Computed values

hydroxylated monoclinic HfO2(-111) surface (2.3 terminal OH/nm², 2.3 bridging OH/nm²), N atom (in C7H12NOZr; bonded to 2 C and Zr, and to Hf of the surface) of the adsorbed product of the step O-Zr(C5H5)(NMe2)2* + H2O → O-Zr(C5H5)(NMe2)(OH)* + HNMe2 (earlier: ZrCp(NMe2)3 binds at O-H and loses NMe2 as HNMe2), adsorbed at a surface density of 0.76 × 10¹⁴ per cm²; r2SCAN+rVV10 (remark: the product may have lower forms); shortest N-C bond distance 1.47 angstrom; max. N-C bond distance 1.48 angstrom; N–Zr bond length 2.21 angstrom; distance from adsorbate N to the bonded surface Hf atom 2.42 angstrom; height z (z = 0 at the top heavy atom of the adsorbate-free surface) 0.7 angstrom
ferroelectric LiTaO3 [R3c], substitutional gold impurity at the tantalum site; r2SCAN (remark: this charge state isn't settled); minimum Au–O interatomic distance in charge state +4 1.93 angstrom; off-centre displacement of the Au atom at charge +4 0.14 angstrom; minimum Au–O interatomic distance in charge state -2 2.00 angstrom; off-centre displacement of the Au atom at charge -2 0.06 angstrom
reconstructed clean β-Si3N4(0001), one impact of a neutral 50 eV Ar atom, incident 55° off normal, on a line 0.82 Å from N 0.5 Å below the top and 1.53 Å from Si 1.9 Å below the top, slab at 0 K, depth measured down from the highest host atom, negative above it; r2SCAN molecular dynamics (remark: one trajectory, not a mean); PE gain (t = 0.8 fs) -0.03 eV; PE gain (t = 5 fs) -0.04 eV; PE gain (t = 9.2 fs) -0.02 eV; PE gain (t = 13.4 fs) 0.01 eV; PE gain (t = 17.6 fs) 0.08 eV; PE gain (t = 21.7 fs) 0.36 eV
gas-phase dissociation NiMe2(cod) → NiMe2 + cod, cod: 1,5-cyclooctadiene; PBE0-D3(BJ)//ωB97X-D3(BJ) (remark: not checked against measurements; a ground state's spin is unsure); bond strength (BDE, 0 K) 1.43 eV
otherwise clean AlN(10-10) surface, reaction Ga(CH3)2* + H* → GaCH3* + CH4(g) (elimination from an adsorbed fragment; the group's CH3 leaves with the other site's H) at two bonded surface atoms (Al-H and N-Ga(CH3)2), 1.23 nm² supercell; transition-state theory on rev-vdW-DF2//r2SCAN+rVV10 (remark: not checked against measurements; the forward barrier counts from a state in which a bond has already changed; the surface rearranged as it relaxed); log k (base 10, s⁻¹) relative to an intermediate as the starting state, T = 1100 °C 8.4; log k (base 10, s⁻¹) relative to an intermediate as the starting state, T = 1350 °C 9.2; log k (base 10, s⁻¹) relative to an intermediate as the starting state, T = 1600 °C 9.9
amorphous InGaO_x (In/Ga = 1/1), O atom (neighbours In at 2.09 Å (which has 5 O), In at 2.10 Å (6 O), In at 2.16 Å (5 O)), defect-free, melt-quenched sample 5, broadened by 1 eV, energy scale aligned to the experimental peak of ZnO; r2SCAN with a full core hole (remark: not checked against measurements; a learned potential made the glass); cross section at the 1st of 4 maxima in the O K-edge NEXAFS spectrum 1.03 Mb; σ_peak (O K-edge, 2nd of 4 peaks) 0.64 Mb; O K-edge absorption cross section at the 3rd of 4 peaks 0.70 Mb; oxygen K-edge X-ray absorption cross section at peak 4 of 4 0.42 Mb
Rh_2/InP(110) (clean surface), best structure found, including reacted configurations; PBEsol (remark: the same calculation in r2SCAN+rVV10 missed its lab check; an atom lies within the surface; it reacts with the surface, and a lower structure may well be missing); binding energy per atom relative to isolated adatoms (positive = bound) 0.62 eV
amorphous InGaZnO4 (cooled at 3 K/ps), In atom (with a share of the trapped electrons; neighbours O at 2.22, 2.27, 2.34 and 2.39 Å; H at 2.12 Å; nearest metal In at 2.84 Å; 1.73 Å from the defect) at an O vacancy holding one H (charge -1; as H on metal; the missing O was bonded to 2 In and 2 Zn; nearest metals In at 1.7 Å, Zn at 1.9 Å, In at 2.1 Å, Zn at 2.4 Å and Ga at 3.4 Å); r2SCAN (remark: such values missed their lab check, which had only other elements; a learned potential made the glass; it may ionize in a larger cell; metals trap two of the electrons, and in HSE06 such forms are almost never as stable as charge +1; the sign means little, as η is near 1); nuclear quadrupole interaction constant C_Q(¹¹⁵In) -194 MHz; ηQ 0.92